First-principles data

| crystal | space group | theory | magnetic polarization J (spin only) [T] |
|---|---|---|---|
| intermetallic MnNiCuGa | F$\bar{4}$3m, #216 | r2SCAN+SOC | 0.97 |
| intermetallic Ti$_{2}$CrNi | P4/mmm, #123 | r2SCAN+SOC | 0.14 |
| intermetallic Mn$_{4}$Ni$_{15}$Al | P4/mmm, #123 | r2SCAN+SOC | 1.20 |
| GeVO$_{4}$ | I$\bar{4}$, #82 | r2SCAN+SOC | 0.11 |
| intermetallic FeNiAu$_{2}$ | P4mm, #99 | r2SCAN+SOC | 0.78 |
| magnesium iron germanide MgFeGe | P4/nmm, #129 | r2SCAN+SOC | 0.61 |
| intermetallic MnCoPdAl | F$\bar{4}$3m, #216 | r2SCAN+SOC | 1.11 |
| L12 TiCo$_{3}$ | - | r2SCAN+SOC | 0.72 |